DFT results

Compound & Space group & System & Method & Remark & Calculated energy band gap [eV] \\
\hline
Sn₃PtS₆Se₂ & P3m1 & -2.4% uniaxial strain along [11-20] & rVV10 & doubtful: the gap is so narrow that the bands may be crossed or inverted & 0.04 \\
Cu6SnWSe4S4 & Imm2 & - & HSE06 & - & 1.37 \\